## Cu2HgSiS4 (space group I-42m)
HSE06 + spin-orbit coupling results
undoped conductivity over relaxation time (900 K): 0.00050 ×10¹⁸ per Ω m s

## TlCu2TaS4 (space group Ama2), electrons
r2SCAN + spin-orbit coupling results
highest power factor over relaxation time (with a coefficient of at least 100 microvolt per K, 300 K): 7.0 ×10¹⁰ W/(m K² s)

## Ca2CdAs2 (space group Cmc2_1), conduction-band electrons
HSE06 + spin-orbit coupling results
Seebeck coefficient at 900 K (doping 1e+18 per cm³): -546 μV/K
Seebeck coefficient at 900 K (doping 1e+19 per cm³): -356 μV/K
Seebeck coefficient at 900 K (doping 1e+20 per cm³): -205 μV/K
Seebeck coefficient at 900 K (doping 1e+21 per cm³): -95 μV/K

## Y3AgO6 (space group P-1), conduction-band electrons
HSE06 + spin-orbit coupling results
Seebeck coefficient at 600 K (doping 1e+18 per cm³): -688 μV/K
Seebeck coefficient at 600 K (doping 1e+19 per cm³): -490 μV/K
Seebeck coefficient at 600 K (doping 1e+20 per cm³): -294 μV/K
Seebeck coefficient at 600 K (doping 1e+21 per cm³): -118 μV/K

## PbSnTe2 (space group P4/mmm)
HSE06 + spin-orbit coupling results
undoped Seebeck coefficient (300 K): 4 μV/K
undoped Seebeck coefficient (600 K): 5 μV/K
undoped Seebeck coefficient (900 K): 23 μV/K

## cubic K2PtBr6
r2SCAN + spin-orbit coupling results
remark: The undoped crystal's own electrons and holes change the coefficient by 10 μV/K or more up to 10¹⁸ per cm³ at 900 K, and the second set's often at heavier doping and lower temperature too. Those values hang on the gap, and on giving electrons and holes the same relaxation time. r2SCAN usually makes a gap too narrow. HSE06 gives these bands a gap of 1.94 eV
undoped carriers of each sign (600 K): 1.7e+15 per cm³
undoped carriers of each sign (900 K): 1.8e+17 per cm³

## beta-Sn2P2O7, conduction-band electrons
r2SCAN + spin-orbit coupling results
highest power factor over relaxation time (300 K): 4.2 ×10¹⁰ W/(m K² s)
highest power factor over relaxation time (600 K): 9.2 ×10¹⁰ W/(m K² s)
highest power factor over relaxation time (900 K): 12 ×10¹⁰ W/(m K² s)

## Hf6Al2N (space group Fm-3m)
r²SCAN results
highest mode slope: 6.2 cm-1/GPa
highest mode Gruneisen parameter: 1.70
least Gruneisen parameter of modes from 50 cm-1: 0.5
bulk modulus: 138 GPa

## Gd2Mo2O7 (space group I4_1/a)
r2SCAN+U results
mean phonon frequency (Gd): 118 cm-1
mean phonon frequency (Mo): 241 cm-1
mean phonon frequency (O): 417 cm-1

## SnTeSe4 (space group C2/m), conduction-band electrons
r2SCAN + spin-orbit coupling results
remark: The undoped crystal's own electrons and holes change the coefficient by 10 μV/K or more up to 10¹⁸ per cm³ at 300 K, up to 10¹⁹ at 600 K and up to 10²⁰ at 900 K, and the second set's often at heavier doping and lower temperature too. Those values hang on the gap, and on giving electrons and holes the same relaxation time. r2SCAN usually makes a gap too narrow. HSE06 gives these bands a gap of 0.47 eV
Seebeck coefficient at 300 K (doping 1e+18 per cm³): -385 μV/K
Seebeck coefficient at 300 K (doping 1e+19 per cm³): -250 μV/K
Seebeck coefficient at 300 K (doping 1e+20 per cm³): -103 μV/K
Seebeck coefficient at 300 K (doping 1e+21 per cm³): -31 μV/K

## Mg3Al2N4 (space group C2/c), at 300 K
r²SCAN results
frequency below which heat is carried (50%): 98 cm-1
frequency below which heat is carried (90%): 300 cm-1

## Ba3CaPdO6 (space group R-3c), 600 K
r²SCAN results
median free path (heat carriers): 18 nm
median speed (heat carriers): 2.7 km/s
median lifetime (heat carriers): 5.5 ps

## PtTe (space group R-3m)
r2SCAN+rVV10 results
mean phonon frequency (Pt): 118 cm-1
mean phonon frequency (Te): 129 cm-1

## Cs2SiP2 (space group Ibam)
r2SCAN+rVV10 results
mean on site force constant (Cs): 31 N/m
mean on site force constant (Si): 222 N/m
mean on site force constant (P): 136 N/m

## CsNdCdTe3 (space group Cmcm)
r2SCAN+rVV10 results
mean on site force constant (Cs): 24 N/m
mean on site force constant (Nd): 86 N/m
mean on site force constant (Cd): 77 N/m
mean on site force constant (Te): 78 N/m

## LaRhBN (space group P4/nmm)
r²SCAN results
highest phonon energy: 120 meV